Computed values

compound	symmetry	functional	energy of mixing from ScAsTe and LaAsTe in the Pnma structure [meV/atom]
LaSc3As4Te4	Pm	DFT-HSE06	25.50